First-principles data

crystal	space group	system	functional	result	expt.
monoclinic tantalum trisulphide(100) surface	No. 11	outermost layer S, subsurface S, Ta, 2 S and S and, on the other side, outermost layer S, subsurface S, Ta, S, S, S, S and Ta	r2SCAN+rVV10	averaged surface energy E$_{surf}$ 0.46 J m⁻²; tensile surface stress averaged over both faces and all in-plane directions 0.2 N/m	-
HfSnO4	Cmmm	(110) surface, ending in O over Hf and, on the other side, ending in O over Sn	r2SCAN	averaged surface energy E$_{surf}$ 1.45 J m⁻²; unoccupied surface-state position below the conduction band edge 0.16 eV; tensile surface stress averaged over both faces and all in-plane directions 1.2 N/m	-
ordered Hf$_{0.5}$Ti$_{0.5}$PdCuIn(001) surface	No. 115	outermost layer a half layer of PdCu, subsurface TiIn and, on the other side, outermost layer a half layer of PdCu, subsurface HfIn	r2SCAN	averaged surface energy E$_{surf}$ 1.87 J m⁻²; tensile surface stress averaged over both faces and all in-plane directions 2.0 N/m	-
Eu$_{5}$Pb$_{3}$(110) surface	No. 140	outermost layer 2 Eu, subsurface Pb and, on the other side, outermost layer Eu$_{2}$Pb$_{2}$, subsurface 2 Eu	r2SCAN	averaged surface energy E$_{surf}$ 0.84 J m⁻²; tensile surface stress averaged over both faces and all in-plane directions 0.1 N/m	-
RhCuGa$_{2}$(010) surface	No. 67	outermost layer RhGa, subsurface CuGa and, on the other side, outermost layer CuGa, subsurface RhGa	r2SCAN	averaged surface energy E$_{surf}$ 1.51 J m⁻²; tensile surface stress averaged over both faces and all in-plane directions 2.8 N/m	-
Sc$_{2}$CuAl(001) surface	No. 123	outermost layer Cu, subsurface Sc and, on the other side, outermost layer Sc, subsurface Al	r2SCAN	averaged surface energy E$_{surf}$ 1.81 J m⁻²; tensile surface stress averaged over both faces and all in-plane directions 1.9 N/m	-
Cu2InAlSeS3	P1	(100) surface, ending in Cu over S and Cu and, on the other side, ending in S over In	r2SCAN	averaged surface energy E$_{surf}$ 0.50 J m⁻²; tensile surface stress averaged over both faces and all in-plane directions -0.2 N/m	-
LuNi$_{4}$Au(111) surface	No. 216	outermost layer Au, subsurface Ni and, on the other side, outermost layer 3 Ni, subsurface Lu	r2SCAN	averaged surface energy E$_{surf}$ 1.92 J m⁻²; tensile surface stress averaged over both faces and all in-plane directions 1.1 N/m	-
NiGe2	Cmce	(100) surface, ending in half a plane of Ni over 2 Ge	r2SCAN	averaged surface energy E$_{surf}$ 1.13 J m⁻²; tensile surface stress averaged over both faces and all in-plane directions 1.1 N/m	-
zinc-blende carborundum(100) surface	-	outermost layer Si, subsurface C and, on the other side, outermost layer C, subsurface Si	r2SCAN	averaged surface energy E$_{surf}$ 3.54 J m⁻²; tensile surface stress averaged over both faces and all in-plane directions 1.1 N/m	SiC (phase not stated): mean surface energy 2.8 J/m² (ceramic)
Hf3Zr3In2	Pmmm	(100) surface, ending in Hf2In2 over HfZr3 and, on the other side, ending in HfZr3 over Hf2In2	r2SCAN	averaged surface energy E$_{surf}$ 1.80 J m⁻²; tensile surface stress averaged over both faces and all in-plane directions 2.3 N/m	-
GaIrS(011) surface	No. 31	outermost layer a half layer of S, subsurface Ga and Ir and, on the other side, outermost layer a half layer of S, subsurface Ga	r2SCAN	averaged surface energy E$_{surf}$ 1.29 J m⁻²; tensile surface stress averaged over both faces and all in-plane directions 0.4 N/m	-
Ba$_{2}$MgIn$_{6}$(10$\bar{1}$1) surface	No. 164	outermost layer Mg, subsurface 2 In and, on the other side, outermost layer 2 In, subsurface In	r2SCAN	averaged surface energy E$_{surf}$ 0.63 J m⁻²; tensile surface stress averaged over both faces and all in-plane directions 0.4 N/m	-
NaTb(SO$_{4}$)$_{2}$·H$_{2}$O(11$\bar{2}$0) surface	No. 152	outermost layer 2 H, subsurface O (out of 3 O) and 2 O and, on the other side, outermost layer 2 O (out of 3 O), subsurface O$_{2}$H$_{2}$ and NaS$_{2}$O$_{4}$	r2SCAN	averaged surface energy E$_{surf}$ 0.36 J m⁻²; height of occupied surface states above the valence-band maximum (VBM) 0.34 eV; unoccupied surface-state position below the conduction band edge 0.21 eV; tensile surface stress averaged over both faces and all in-plane directions 0.6 N/m	-
Mg$_{2}$FeNbO$_{6}$(11$\bar{2}$0) surface	No. 146	outermost layer O, subsurface O, O and Mg$_{2}$FeNb	r2SCAN+U	averaged surface energy E$_{surf}$ 1.49 J m⁻²; height of occupied surface states above the valence-band maximum (VBM) 0.83 eV; tensile surface stress averaged over both faces and all in-plane directions 1.2 N/m	-
SmCuSn(0001) surface	No. 186	outermost layer a half layer of Sm, subsurface Cu and, on the other side, outermost layer a half layer of Sm, subsurface Sn	r2SCAN	averaged surface energy E$_{surf}$ 1.41 J m⁻²; tensile surface stress averaged over both faces and all in-plane directions 0.8 N/m	-
Sr$_{3}$ZnRhO$_{6}$(01$\bar{1}$2) surface	No. 167	outermost layer O, subsurface Sr and, on the other side, outermost layer O, subsurface SrZn	r2SCAN	averaged surface energy E$_{surf}$ 1.05 J m⁻²; tensile surface stress averaged over both faces and all in-plane directions 0.4 N/m	-
Ni$_{2}$TiIn(100) surface	No. 225	outermost layer TiIn, subsurface 2 Ni and, on the other side, outermost layer 2 Ni, subsurface TiIn	r2SCAN	averaged surface energy E$_{surf}$ 2.17 J m⁻²; tensile surface stress averaged over both faces and all in-plane directions 2.8 N/m	-
YZn3	Pnma	(100) surface, ending in half a plane of Zn over Zn and Zn and, on the other side, ending in half a plane of Zn over YZn	r2SCAN	averaged surface energy E$_{surf}$ 1.36 J m⁻²; tensile surface stress averaged over both faces and all in-plane directions 0.5 N/m	-
Nd$_{3}$TaO$_{7}$(110) surface	No. 20	outermost layer O, subsurface 2 O and, on the other side, outermost layer O, subsurface O and 2 O	r2SCAN	averaged surface energy E$_{surf}$ 1.07 J m⁻²; height of occupied surface states above the valence-band maximum (VBM) 0.44 eV; tensile surface stress averaged over both faces and all in-plane directions 1.6 N/m	-
SrCaLaBiO$_{6}$(001) surface	No. 7	outermost layer a half layer of O, subsurface O and CaBi and, on the other side, outermost layer a half layer of O, subsurface O and SrLa	r2SCAN	averaged surface energy E$_{surf}$ 1.28 J m⁻²; tensile surface stress averaged over both faces and all in-plane directions -0.1 N/m	-
MnPd$_{7}$P$_{2}$(103) surface	No. 139	outermost layer Pd, subsurface Pd and Pd and, on the other side, outermost layer Pd, subsurface Pd, Pd and MnP$_{2}$	r2SCAN	averaged surface energy E$_{surf}$ 1.31 J m⁻²; tensile surface stress averaged over both faces and all in-plane directions 1.3 N/m	-
η-carbide-type Ti$_{3}$Cu$_{3}$O(111) surface	-	outermost layer 3 Ti, subsurface CuO$_{3}$ and, on the other side, outermost layer 3 Cu, subsurface 3 Ti	r2SCAN	averaged surface energy E$_{surf}$ 1.89 J m⁻²; tensile surface stress averaged over both faces and all in-plane directions 1.8 N/m	-
Mg$_{5}$TiZn$_{6}$(001) surface	No. 65	outermost layer 3 Mg, subsurface 3 Zn and, on the other side, outermost layer 3 Zn, subsurface Mg$_{2}$Ti	r2SCAN	averaged surface energy E$_{surf}$ 1.02 J m⁻²; tensile surface stress averaged over both faces and all in-plane directions 1.3 N/m	-